We ran transition-state theory on r²SCAN+rVV10 on the reaction O-Zr(C5H5)(NMe2)2* + O3 → O-Zr(C5H5)(NMe2)(NMeCH2-OOOH)* (oxidant's insertion; following O-H* + ZrCp(NMe2)3 → O-Zr(C5H5)(NMe2)2* + HNMe2; the grafted Zr is bonded to one O of the surface) on OH-terminated α-cristobalite SiO₂(101), 4.9 single SiOH/nm² (1.63 nm² cell) (remark: not checked against measurements; a lower path may exist; an electron probably moves on adsorption; one determinant describes ozone poorly; the surface has already gained unpaired spins) and found that its log10 of the surface reaction rate constant in s⁻¹, starting from the adsorbed state, at 100 °C is 6.5, its log10 of the surface reaction rate constant in s⁻¹, starting from the adsorbed state, at 200 °C is 7.7, its log10 of the surface reaction rate constant in s⁻¹, starting from the adsorbed state, at 300 °C is 8.4 and its log10 of the surface reaction rate constant in s⁻¹, starting from the adsorbed state, at 400 °C is 9.0. When the (V_O + Cl_O) complex in m-zirconia (charge -2, spin 1/2, on the O site with 4 Zr at a mean 2.21 Å and the O site with 3 Zr at a mean 2.09 Å, about C1 symmetry, nucleus: Cl with 3 Zr at 2.41 to 2.59 Å and 3 O at 2.67 to 2.73 Å, part of the defect, 4.38 Å from the atom with the most spin) is calculated with r²SCAN on HSE06 geometries, the eQV_zz/h for ³⁵Cl is 7.97 MHz and the Voronoi spin population of the atom is 0.010 electrons. We ran HSE06 on r²SCAN geometries on an O atom (of a hydroxyl; neighbours In at 2.30 Å (which has 6 O), In at 2.33 Å (5 O), In at 2.33 Å (5 O); H at 0.971 Å; 0.97 Å from the defect) at interstitial H (charge -1; as a hydroxyl; nearest metals Zn at 2.5 Å, In at 2.7 Å, In at 2.7 Å, In at 2.9 Å and Ga at 3.1 Å) in a-In–Ga–Zn–O with cation ratio In:Ga:Zn = 4:2:3 (remark: such values missed their lab check; a learned potential made the glass; it may ionize in a larger cell; metals trap two of the electrons, and in HSE06 such forms are almost never as stable as charge +1) and found that its C_Q(¹⁷O) is -6.51 MHz and its η (EFG) is 0.46. We ran DFT (r2SCAN) on a Zn atom (neighbours O at 1.87, 1.90 and 1.93 Å; nearest metal In at 2.99 Å; 1.94 Å from the defect) at an O vacancy (charge +2; the missing O was bonded to 1 In and 3 Zn; nearest metals Zn at 1.9 Å, Zn at 2.1 Å, In at 2.6 Å, Zn at 2.9 Å and Ga at 3.3 Å) in a-InGaZnO₄ (cooling rate 270 K/ps) (remark: such values missed their lab check; a learned potential made the glass; includes a lasting rearrangement of the glass) and found that its ⁶⁷Zn NMR quadrupolar coupling parameter C_Q is 49.4 MHz and its η (EFG) is 0.25.